SnS in Pnma / a calculation of effective masses (r²SCAN on HSE06+D3's structure, without spin-orbit coupling) / minimum eigenvalue of the hole effective-mass tensor 0.17 m_e / largest principal effective mass of holes 1.70 m_e / vertical energy spacing from the valence band edge to the next band below 0.44 eV / minimum CB to CB+1 separation ΔE_min around the CBM 0.60 eV / smallest energy separation to the next band among states near the valence band maximum 0.00 eV / energy of the lowest opposite-spin conduction state above the conduction band minimum 0.00 eV [lab value: hole mass 0.95 m_e (orthorhombic, density-of-states)]
Bi₂TeO₆ in Cmce / a calculation of effective masses (r²SCAN on HSE06's structure, without spin-orbit coupling) / minimum eigenvalue of the hole effective-mass tensor 1.43 m_e / largest principal effective mass of holes 5.44 m_e / vertical energy spacing from the valence band edge to the next band below 0.60 eV / minimum CB to CB+1 separation ΔE_min around the CBM 1.52 eV / smallest energy separation to the next band among states near the valence band maximum 0.13 eV / energy of the lowest opposite-spin conduction state above the conduction band minimum 0.00 eV
Zn2P2Se6 in R-3 / a calculation of effective masses (r²SCAN on HSE06+D3's structure, without spin-orbit coupling) / minimum eigenvalue of the hole effective-mass tensor 0.47 m_e / vertical energy spacing from the valence band edge to the next band below 0.66 eV / minimum CB to CB+1 separation ΔE_min around the CBM 0.75 eV / smallest energy separation to the next band among states near the valence band maximum 0.36 eV / energy of the lowest opposite-spin conduction state above the conduction band minimum 0.00 eV / depth of the highest opposite-spin valence state below the valence band maximum 0.00 eV
LaAsO4 in I41/a / a calculation of effective masses (r²SCAN on HSE06's structure, without spin-orbit coupling) / minimum eigenvalue of the hole effective-mass tensor 6.09 m_e / largest principal effective mass of holes 7.08 m_e / vertical energy spacing from the valence band edge to the next band below 0.00 eV / minimum CB to CB+1 separation ΔE_min around the CBM 0.40 eV / smallest energy separation to the next band among states near the valence band maximum 0.00 eV
Tl₂CaO₂ in R3̄m / a calculation of effective masses (r²SCAN on HSE06's structure, without spin-orbit coupling) / minimum eigenvalue of the hole effective-mass tensor 0.71 m_e / largest principal effective mass of holes 1.13 m_e / vertical energy spacing from the valence band edge to the next band below 1.01 eV / minimum CB to CB+1 separation ΔE_min around the CBM 0.33 eV / smallest energy separation to the next band among states near the valence band maximum 0.57 eV
Mg₆SbAsN₂ in P4/mmm / a calculation of effective masses (r²SCAN on HSE06's structure, without spin-orbit coupling) / minimum eigenvalue of the hole effective-mass tensor 0.13 m_e / largest principal effective mass of holes 0.95 m_e / vertical energy spacing from the valence band edge to the next band below 0.13 eV / minimum CB to CB+1 separation ΔE_min around the CBM 0.00 eV / smallest energy separation to the next band among states near the valence band maximum 0.07 eV / energy of the lowest opposite-spin conduction state above the conduction band minimum 0.00 eV
PbLaSbO₆ in P312 / a calculation of effective masses (r²SCAN on HSE06's structure, without spin-orbit coupling) / minimum eigenvalue of the hole effective-mass tensor 4.00 m_e / largest principal effective mass of holes 5.37 m_e / vertical energy spacing from the valence band edge to the next band below 0.12 eV / minimum CB to CB+1 separation ΔE_min around the CBM 2.26 eV / smallest energy separation to the next band among states near the valence band maximum 0.00 eV
Zn₂SeBr₂ in Cmc2₁ / a calculation of effective masses (r²SCAN on HSE06+D3's structure, without spin-orbit coupling) / minimum eigenvalue of the hole effective-mass tensor 0.29 m_e / vertical energy spacing from the valence band edge to the next band below 0.33 eV / minimum CB to CB+1 separation ΔE_min around the CBM 0.84 eV / smallest energy separation to the next band among states near the valence band maximum 0.26 eV
NaLi₂AuS₂ in Ibam / a calculation of effective masses (r²SCAN on HSE06's structure, without spin-orbit coupling) / minimum eigenvalue of the hole effective-mass tensor 0.44 m_e / largest principal effective mass of holes 1.36 m_e / vertical energy spacing from the valence band edge to the next band below 0.20 eV / minimum CB to CB+1 separation ΔE_min around the CBM 0.36 eV / smallest energy separation to the next band among states near the valence band maximum 0.14 eV
Ca₂CdP₂ in Cmc2₁ / a calculation of effective masses (r²SCAN on HSE06's structure, without spin-orbit coupling) / minimum eigenvalue of the hole effective-mass tensor 0.24 m_e / largest principal effective mass of holes 1.59 m_e / vertical energy spacing from the valence band edge to the next band below 0.16 eV / minimum CB to CB+1 separation ΔE_min around the CBM 0.00 eV / smallest energy separation to the next band among states near the valence band maximum 0.10 eV / average effective mass of the heavier carrier (r2SCAN) 0.51 m_e
RbTlH₂S₂ in I4/m / a calculation of effective masses (r²SCAN on HSE06's structure, without spin-orbit coupling) / minimum eigenvalue of the hole effective-mass tensor 1.22 m_e / largest principal effective mass of holes 1.46 m_e / vertical energy spacing from the valence band edge to the next band below 0.15 eV / minimum CB to CB+1 separation ΔE_min around the CBM 0.81 eV / smallest energy separation to the next band among states near the valence band maximum 0.02 eV
KLiCd₃O₄ in Cm / a calculation of effective masses (r²SCAN on HSE06's structure, without spin-orbit coupling) / minimum eigenvalue of the hole effective-mass tensor 2.54 m_e / largest principal effective mass of holes 3.97 m_e / vertical energy spacing from the valence band edge to the next band below 0.02 eV / minimum CB to CB+1 separation ΔE_min around the CBM 3.69 eV / smallest energy separation to the next band among states near the valence band maximum 0.01 eV / energy of the lowest opposite-spin conduction state above the conduction band minimum 0.00 eV
trigonal Mg₃As₂ / a calculation of effective masses (r²SCAN on HSE06's structure, without spin-orbit coupling) / minimum eigenvalue of the hole effective-mass tensor 0.13 m_e / largest principal effective mass of holes 1.35 m_e / vertical energy spacing from the valence band edge to the next band below 0.54 eV / minimum CB to CB+1 separation ΔE_min around the CBM 0.57 eV / smallest energy separation to the next band among states near the valence band maximum 0.45 eV
SrZnGeO₄ in I4̄ / a calculation of effective masses (r²SCAN on HSE06's structure, without spin-orbit coupling) / minimum eigenvalue of the hole effective-mass tensor 5.24 m_e / largest principal effective mass of holes 7.54 m_e / vertical energy spacing from the valence band edge to the next band below 0.50 eV / minimum same-k energy spacing from the lowest conduction band to the next near the conduction band minimum in r²SCAN 3.00 eV / smallest energy separation to the next band among states near the valence band maximum 0.36 eV
KLiO in P6₃/mmc / a calculation of effective masses (r²SCAN on HSE06's structure, without spin-orbit coupling) / minimum eigenvalue of the hole effective-mass tensor 1.94 m_e / largest principal effective mass of holes 8.46 m_e / vertical energy spacing from the valence band edge to the next band below 0.00 eV / minimum CB to CB+1 separation ΔE_min around the CBM 1.87 eV / smallest energy separation to the next band among states near the valence band maximum 0.00 eV
SrInGaO4 in I-4 / a calculation of effective masses (r²SCAN on HSE06's structure, without spin-orbit coupling) / minimum eigenvalue of the hole effective-mass tensor 0.89 m_e / largest principal effective mass of holes 2.97 m_e / vertical energy spacing from the valence band edge to the next band below 0.48 eV / minimum same-k energy spacing from the lowest conduction band to the next near the conduction band minimum in r²SCAN 3.55 eV / smallest energy separation to the next band among states near the valence band maximum 0.39 eV
LuBr3 in R-3 / a calculation of effective masses (r²SCAN on HSE06+D3's structure, without spin-orbit coupling) / minimum eigenvalue of the hole effective-mass tensor 0.56 m_e / largest principal effective mass of holes 3.04 m_e / vertical energy spacing from the valence band edge to the next band below 0.18 eV / minimum CB to CB+1 separation ΔE_min around the CBM 0.06 eV / smallest energy separation to the next band among states near the valence band maximum 0.10 eV / average effective mass of the heavier carrier (r2SCAN) 1.42 m_e
β-Na₃SbS₄ / a calculation of effective masses (r²SCAN on HSE06's structure, without spin-orbit coupling) / minimum eigenvalue of the hole effective-mass tensor 1.613 m_e / largest principal effective mass of holes 1.613 m_e / vertical energy spacing from the valence band edge to the next band below 0.00 eV
ZrS₂ in P3̄m1 / a calculation of effective masses (r²SCAN on HSE06+D3's structure, without spin-orbit coupling) / minimum eigenvalue of the hole effective-mass tensor 0.26 m_e / largest principal effective mass of holes 2.42 m_e / vertical energy spacing from the valence band edge to the next band below 0.33 eV / minimum CB to CB+1 separation ΔE_min around the CBM 2.37 eV / smallest energy separation to the next band among states near the valence band maximum 0.24 eV / energy of the lowest opposite-spin conduction state above the conduction band minimum 0.00 eV
KNa₂BN₂ in I4/mmm / a calculation of effective masses (r²SCAN on HSE06's structure, without spin-orbit coupling) / minimum eigenvalue of the hole effective-mass tensor 2.66 m_e / largest principal effective mass of holes 2.86 m_e / vertical energy spacing from the valence band edge to the next band below 0.33 eV / minimum same-k energy spacing from the lowest conduction band to the next near the conduction band minimum in r²SCAN 2.33 eV / smallest energy separation to the next band among states near the valence band maximum 0.00 eV
SbSCl in Pnma / a calculation of effective masses (r²SCAN on HSE06+D3's structure, without spin-orbit coupling) / minimum eigenvalue of the hole effective-mass tensor 0.45 m_e / largest principal effective mass of holes 1.17 m_e / vertical energy spacing from the valence band edge to the next band below 0.72 eV / minimum CB to CB+1 separation ΔE_min around the CBM 0.29 eV / smallest energy separation to the next band among states near the valence band maximum 0.46 eV / limited m*_DOS for electrons (r2SCAN) 1.22 m_e
LiCa₂Zn₂P₃ in P6₃/mmc / a calculation of effective masses (r²SCAN on HSE06's structure, without spin-orbit coupling) / minimum eigenvalue of the hole effective-mass tensor 0.43 m_e / largest principal effective mass of holes 0.63 m_e / vertical energy spacing from the valence band edge to the next band below 0.00 eV / minimum CB to CB+1 separation ΔE_min around the CBM 0.00 eV / smallest energy separation to the next band among states near the valence band maximum 0.00 eV / average effective mass of the heavier carrier (r2SCAN) 0.48 m_e
InBr in P2₁3 / a calculation of effective masses (r²SCAN on HSE06+D3's structure, without spin-orbit coupling) / minimum eigenvalue of the hole effective-mass tensor 0.84 m_e / largest principal effective mass of holes 0.84 m_e / DOS effective mass md* for holes 2.07 m_e / vertical energy spacing from the valence band edge to the next band below 0.00 eV / smallest energy separation to the next band among states near the valence band maximum 0.00 eV
LiZnBO₃ in C2/c / a calculation of effective masses (r²SCAN on HSE06's structure, without spin-orbit coupling) / minimum eigenvalue of the hole effective-mass tensor 1.99 m_e / largest principal effective mass of holes 26.28 m_e / vertical energy spacing from the valence band edge to the next band below 0.21 eV / minimum CB to CB+1 separation ΔE_min around the CBM 1.17 eV / smallest energy separation to the next band among states near the valence band maximum 0.00 eV / energy of the lowest opposite-spin conduction state above the conduction band minimum 0.00 eV
defect chalcopyrite Hg₂GeSe₄ / a calculation of effective masses (r²SCAN on HSE06's structure, without spin-orbit coupling) / minimum eigenvalue of the hole effective-mass tensor 0.71 m_e / largest principal effective mass of holes 0.80 m_e / vertical energy spacing from the valence band edge to the next band below 0.00 eV / minimum CB to CB+1 separation ΔE_min around the CBM 1.67 eV / smallest energy separation to the next band among states near the valence band maximum 0.00 eV / average effective mass of the heavier carrier (r2SCAN) 0.74 m_e
Cd2AlSbSe2 in Imm2 / a calculation of effective masses (r²SCAN on HSE06's structure, without spin-orbit coupling) / minimum eigenvalue of the hole effective-mass tensor 0.14 m_e / largest principal effective mass of holes 14.39 m_e / vertical energy spacing from the valence band edge to the next band below 0.30 eV / minimum CB to CB+1 separation ΔE_min around the CBM 1.80 eV / smallest energy separation to the next band among states near the valence band maximum 0.22 eV / average effective mass of the heavier carrier (r2SCAN) 0.36 m_e